{"formula": "Si1 W2", "sg": "No. 70", "case": "(0 1 0) face, 8.4 Å thin film", "xc": "r²SCAN+SOC", "work function [eV]": 4.30}
{"formula": "Mg5 Pd1 Rh4", "sg": "No. 123", "xc": "DFT (r2SCAN)", "lattice constant a [Å]": 3.099, "lattice constant c [Å]": 15.51, "density [g/cm³]": 7.132, "mean distance to the nearest neighbour [Å]": 2.674, "shortest distance between two atoms [Å]": 2.659}
{"formula": "Cu2 Ge1", "sg": "No. 129", "xc": "r²SCAN+SOC", "volume [Å³ per atom]": 13.6}
{"formula": "In1 Pd2 Rh1 Sn2 Y3", "sg": "No. 38", "case": "(1 1 0) face, 7.1 Å thin film", "xc": "DFT (PBEsol)", "work function [eV]": 3.54}
{"formula": "Ba4 Bi3 Fe1 O12", "sg": "No. 229", "case": "neutral missing O atom (v_{O}) (next to 2 Bi), supercell of 40 atoms", "xc": "HSE12", "largest spin moment on one atom [μB]": 4.152}
{"formula": "B3Si", "sg": "Imma", "case": "Fe substituting for B (site 2 of 4), 1 in 48", "xc": "DFT (PBEsol)", "remark": "doubtful: the cell isn't fully relaxed", "net spin moment of the cell [μB]": 1, "largest spin moment on one atom [μB]": 0.609}
{"formula": "Ga3Al2PAs4", "sg": "Cm", "case": "(010) surface, 4.0 Å film", "xc": "WC", "remark": "doubtful: it includes the strain energy of another functional's geometry", "surface energy [J/m²]": 0.66}
{"formula": "CsYMnBr6", "sg": "P312", "case": "(11-20) surface, 10.5 Å film", "xc": "DFT (LDA)", "largest spin moment on one atom [μB]": 4.320}